Simulation summary

r2SCAN+SOC gives Al3AgPtRu [Amm2] a density of states within about 0.2 eV of the Fermi level of 0.461 states/eV per atom.
TM gives SnCuPd2 [I4/mmm] (-1.5% biaxial strain parallel to (010)) a density of states within about 0.2 eV of the Fermi level of 0.398 states/eV per atom, a mean Fermi velocity of 7.579 10⁵ m/s, an energy relative to the unstrained cell of 4.557 meV/atom and a mean in-plane stress, positive in tension of -2.722 GPa.